LAK on r2SCAN geometries run on InGaZnO₄ (amorphous, low density, 4.75 g/cm³), Ga atom (with a share of the trapped electrons; neighbours O at 1.84, 1.87 and 1.90 Å; nearest metal In at 2.61 Å; 1.88 Å from the defect) at an O vacancy (charge 0; the missing O was bonded to 2 In and 1 Ga; nearest metals In at 1.5 Å, Ga at 1.9 Å, Zn at 3.0 Å, In at 3.1 Å and Ga at 3.4 Å) (remark: such values missed their lab check; a learned potential made the glass; includes a lasting rearrangement of the glass) finished: quadrupole coupling C_Q of ⁷¹Ga = 10.4 MHz, field-gradient asymmetry η = 0.85
LAK on r2SCAN geometries run on amorphous In-Ga-Zn oxide (In:Ga:Zn = 1:3:2), Ga atom (bonded to 5 O; 3.29 Å from the defect) at an O vacancy holding two H (charge 0; as two H on metals; the missing O was bonded to 1 In, 1 Ga and 2 Zn; nearest metals Zn at 1.7 Å, Ga at 1.9 Å, Zn at 2.3 Å, In at 2.4 Å and Zn at 3.5 Å) (remark: such values missed their lab check; a learned potential made the glass) finished: quadrupole coupling C_Q of ⁷¹Ga = 9.0 MHz
r²SCAN run on gallium zinc oxide (amorphous, 5 Ga per 1 Zn), Ga atom (bonded to 4 O at 1.85 to 1.87 Å) (the lower in coupling of 2 such), defect-free, quenched sample 2 (remark: such values missed their lab check; a learned potential made the glass) finished: quadrupole coupling C_Q of ⁷¹Ga = 14.2 MHz, field-gradient asymmetry η = 0.39
r2SCAN with semicore states run on amorphous In-Ga-Zn oxide (In:Ga:Zn = 1:4:1), Ga atom (bonded to 4 O at 1.83 to 1.95 Å), defect-free, quenched sample 2 (remark: such values missed their lab check; a learned potential made the glass; the sign means little, as η is near 1) finished: quadrupole coupling C_Q of ⁷¹Ga = 18.4 MHz
LAK on r2SCAN geometries run on amorphous Ga-Zn oxide (Ga:Zn = 1:1), Ga atom (bonded to 4 O at 1.83 to 1.86 Å), defect-free, quenched sample 2 (remark: such values missed their lab check; a learned potential made the glass; the sign means little, as η is near 1) finished: quadrupole coupling C_Q of ⁷¹Ga = 12.5 MHz
HSE06 on r2SCAN geometries run on amorphous phase of In-Ga-Zn-O with 1:2:1 cation stoichiometry, Ga atom (bonded to 4 O; 2.95 Å from the defect) at an O vacancy holding two H (charge 0; as two H on metals; the missing O was bonded to 1 In, 2 Ga and 1 Zn; nearest metals Zn at 1.9 Å, Ga at 2.0 Å, In at 2.2 Å, Ga at 3.0 Å and Ga at 3.2 Å) (remark: such values missed their lab check; a learned potential made the glass; includes a lasting rearrangement of the glass) finished: quadrupole coupling C_Q of ⁷¹Ga = 18.6 MHz
HSE06 on r2SCAN geometries run on amorphous Ga-Zn oxide (Ga:Zn = 2:1), Ga atom (with a share of the trapped electrons; neighbours O at 1.86, 1.94 and 1.95 Å; nearest metal Ga at 2.53 Å; 1.42 Å from the defect) at an O vacancy holding one H (charge -1; as H on metal; the missing O was bonded to 3 Ga; nearest metals Ga at 1.4 Å, Ga at 1.6 Å, Ga at 2.2 Å, Ga at 3.4 Å and Zn at 3.4 Å) (remark: such values missed their lab check; a learned potential made the glass; metals trap two of the electrons, and in HSE06 such forms are almost never as stable as charge +1) finished: quadrupole coupling C_Q of ⁷¹Ga = -25.0 MHz, field-gradient asymmetry η = 0.59
LAK on r2SCAN geometries run on amorphous phase of In-Ga-Zn-O with 2:3:1 cation stoichiometry, Ga atom (with a share of the trapped electrons; neighbours O at 1.88, 1.89, 1.96 and 2.02 Å; nearest metal In at 2.63 Å; 1.99 Å from the defect) at an O vacancy (charge 0; the missing O was bonded to 1 In and 2 Ga; nearest metals In at 1.4 Å, Ga at 2.0 Å, Ga at 2.5 Å, Zn at 3.5 Å and Ga at 3.5 Å) (remark: such values missed their lab check; a learned potential made the glass; the sign means little, as η is near 1) finished: quadrupole coupling C_Q of ⁷¹Ga = -12.0 MHz, field-gradient asymmetry η = 0.90